- zinc-blende ZnSe (space group F-43m), Sc on Zn's site, in its lowest form at each charge: DFT-HSE06 (remark: not checked against measurements) elastic dipole P at charge +1, Fermi level at the valence band maximum, with Pij = P δij (positive for expansion of the host) 5.5 eV
- Ga7AlAs8 (space group F-43m), Mo on Al's site, an ordered alloy: r2SCAN with HSE06 band edges highest stable charge state 1 e, lower limit of the stable charge states -1 e
- HfO2/SiO2/Si0.75Ge0.25(001) (channel strained to Si), O atom (bonded to 2 Si at 1.68 Å with an angle of 158°; 1.2 Å from the defect's centre; 0.5 Å into the Si0.75Ge0.25 from the Si0.75Ge0.25/SiO2 interface at the channel's upper face) at a Si vacancy (charge 0; 1.7 Å into the Si0.75Ge0.25 from the Si0.75Ge0.25/SiO2 interface at the channel's upper face) in a stack: PBEsol ΔSCF on HSE06 geometries (remark: atoms' shifts narrowly missed their lab check; one small model of the interface; the alloy is an ordered stand-in; atoms move off their sites; a final state kept from drawing electrons into an empty level) defect-induced shift in the O 1s binding energy of the same atom -0.06 eV, initial-state part of the defect-induced O 1s BE shift (same atom, with vs. without the defect) 0.19 eV, final-state relaxation contribution to the O 1s BE shift vs. the same atom with no defect -0.25 eV
- gaseous SnCl, name: tin monochloride: G0W0@ωB97X-D3(BJ)//ωB97X-D3(BJ) (remark: not checked against measurements) IE of occupied level 7, numbered from the top with degenerate levels merged 15.4 eV, IE of occupied level 8, numbered from the top with degenerate levels merged 24.3 eV